Computed values

Sc2OSe2 (#12)
functional: r²SCAN shifted to the HSE06 gap
refractive index at 589 nm (at 50° from c): 2.48
refractive index at 589 nm (at 19° from a): 2.80
refractive index at 589 nm (along b): 3.06

Ba2ZnSnTe5 (#36)
functional: HSE06
calculated band gap: 0.0 eV

Ba2RhAu (#11)
functional: r2SCAN
remark: metallic, and in good metals electrons carry most of the heat
bulk over shear modulus: 2.46
longitudinal sound speed: 2.57 km/s
transverse sound speed: 1.32 km/s
mean sound speed: 1.48 km/s
Debye temperature: 141 K
minimum lattice thermal conductivity: 0.30 W/(m K)

TiAu8Zn2 (#12)
functional: r2SCAN
energy of formation: -0.2 eV/atom